Computed values

formula & symmetry & system & method & result \\
\hline
cubic TiRuNiAl & F-43m, #216 & neutral aluminum antisite on the titanium site, 32-atom cell & LAK & electronic DOS in a window of about ±0.4 eV centered on the Fermi energy 0.618 states/eV per atom \\
monoclinic Pd₂AsTe & P2₁/c, #14 & - & PBEsol & electronic DOS in a window of about ±0.4 eV centered on the Fermi energy 0.474 states/eV per atom; arithmetic mean of the Voigt and Reuss shear moduli 28.14 GPa; VRH Young's modulus 77.34 GPa; isotropic Poisson ratio (VRH) 0.374; longitudinal wave speed c_L in a polycrystal 3.925 km s⁻¹; shear sound speed (polycrystalline) 1.760 km s⁻¹ \\